Simulation summary

We ran r²SCAN + harmonic transition-state theory on Br hopping between interstitial positions in TiAl3 (I4/mmm) (ground state Br_Al with the Al atom pushed out, slow axis [001]) (remark: not checked against measurements; one saddle of the network is mostly a move of host atoms, with an assumed prefactor; most of the impurity would be trapped at vacancies, so a measured diffusivity would be lower) and found that its common logarithm of the diffusion constant in m² s⁻¹ at 100 °C is -25.4, its common logarithm of the diffusion constant in m² s⁻¹ at 400 °C is -17.5, its common logarithm of the diffusion constant in m² s⁻¹ at 800 °C is -13.9, its activation energy for diffusion from the Arrhenius slope at 400 °C is 1.30 eV and its log10 D0 (D0 in m²/s, T = 400 °C) is -7.8.

We ran r²SCAN+rVV10 + harmonic transition-state theory on rescaled r²SCAN geometries and vibrations on S migration by the interstitial mechanism in ZrN (Fm-3m) (at rest S takes a site of N and pushes that atom out) (remark: not checked against measurements; the lowest interstitial has a host atom off its site, which may take a high barrier to reach; in the undisturbed crystal it would dissolve less, bind to vacancies much more strongly and perhaps move faster; the small cell strains the interstitial, raising its energy; the small cell strains the saddle, raising its energy; a lower path may have been missed; most of the impurity would be trapped at vacancies, so a measured diffusivity would be lower) and found that its common logarithm of the diffusion constant in m² s⁻¹ at 100 °C is -54.2, its common logarithm of the diffusion constant in m² s⁻¹ at 400 °C is -33.4, its common logarithm of the diffusion constant in m² s⁻¹ at 800 °C is -23.7, its activation energy for diffusion from the Arrhenius slope at 400 °C is 3.46 eV and its log10 D0 (D0 in m²/s, T = 400 °C) is -7.4.

When Cl hopping between interstitial positions in WSi2 (I4/mmm) (easiest diffusion direction, lying in (001)) is calculated with r²SCAN+rVV10 + harmonic transition-state theory on rescaled r²SCAN geometries and vibrations (remark: not checked against measurements; most of the impurity would be trapped at vacancies, so a measured diffusivity would be lower), the common logarithm of the diffusion constant in m² s⁻¹ at 100 °C is -27.5, the common logarithm of the diffusion constant in m² s⁻¹ at 400 °C is -18.1, the common logarithm of the diffusion constant in m² s⁻¹ at 800 °C is -13.7, the activation energy for diffusion from the Arrhenius slope at 400 °C is 1.57 eV and the log10 D0 (D0 in m²/s, T = 400 °C) is -6.4.

When an additional Cl atom in a-Ti42C17N41 (mean of per-cell values, not corrected for tunneling) is calculated with PBEsol + harmonic transition-state theory on rescaled r²SCAN geometries and vibrations (remark: not checked against measurements; the glass itself settled at a saddle, which makes this unsure; mostly host atoms move at a saddle, so the prefactor is poor; a site's energy may be too low, if the glass itself settled; a most stable site has a host atom moved to another place, and a lower one may have been missed; an unconverged hop may be higher; leaves out a cell with no converged saddle; for H in metallic glasses such barriers are mostly above the measured ones; a learned potential made the glass; may be off by several orders of magnitude), the decadic logarithm of the 25 °C diffusion constant in m²/s is -76.2, the decadic logarithm of the 100 °C diffusion constant in m²/s is -62.3 and the decadic logarithm of the 400 °C diffusion constant in m²/s is -37.8.

We ran r²SCAN+rVV10 + harmonic transition-state theory on rescaled r²SCAN geometries and vibrations on Ar hopping between interstitial positions in Pd (Fm-3m) (at the energy minimum Ar displaces one Pd atom and sits on its lattice site) (remark: not checked against measurements; run without spin, though r2SCAN would give the crystal moments; the small cell strains the interstitial, raising its energy; the small cell strains the saddle, raising its energy; a lower path may have been missed; most of the impurity would be trapped at vacancies, so a measured diffusivity would be lower; reaching this path from the most stable site may cost more) and found that its common logarithm of the diffusion constant in m² s⁻¹ at 100 °C is -10.0, its common logarithm of the diffusion constant in m² s⁻¹ at 400 °C is -9.0, its common logarithm of the diffusion constant in m² s⁻¹ at 800 °C is -8.5, its activation energy for diffusion from the Arrhenius slope at 400 °C is 0.16 eV and its log10 D0 (D0 in m²/s, T = 400 °C) is -7.7.

We ran RPBE + harmonic transition-state theory on rescaled r²SCAN geometries and vibrations on N hopping between interstitial positions in Ta2C (P-3m1) (easiest diffusion direction, lying in (001)) (remark: not checked against measurements; one saddle of the network is mostly a move of host atoms, with an assumed prefactor) and found that its common logarithm of the diffusion constant in m² s⁻¹ at 100 °C is -37.6, its common logarithm of the diffusion constant in m² s⁻¹ at 400 °C is -23.6, its common logarithm of the diffusion constant in m² s⁻¹ at 800 °C is -17.0, its activation energy for diffusion from the Arrhenius slope at 400 °C is 2.34 eV and its log10 D0 (D0 in m²/s, T = 400 °C) is -6.1.

We ran r²SCAN + harmonic transition-state theory on an additional F atom in a-Ta4N (mean of per-cell values, not corrected for tunneling) (remark: not checked against measurements; a most stable site has a host atom moved to another place, and a lower one may have been missed; for H in metallic glasses such barriers are mostly above the measured ones; a learned potential made the glass; may be off by several orders of magnitude) and found that its decadic logarithm of the 25 °C diffusion constant in m²/s is -43.5, its decadic logarithm of the 100 °C diffusion constant in m²/s is -36.1 and its decadic logarithm of the 400 °C diffusion constant in m²/s is -23.1.

We ran r²SCAN + harmonic transition-state theory on F hopping between interstitial positions in Hf (P63/mmc) (near-isotropic diffusion, value for the slowest direction) (remark: not checked against measurements) and found that its common logarithm of the diffusion constant in m² s⁻¹ at 100 °C is -26.4, its common logarithm of the diffusion constant in m² s⁻¹ at 400 °C is -17.5, its common logarithm of the diffusion constant in m² s⁻¹ at 800 °C is -13.4, its activation energy for diffusion from the Arrhenius slope at 400 °C is 1.47 eV and its log10 D0 (D0 in m²/s, T = 400 °C) is -6.5.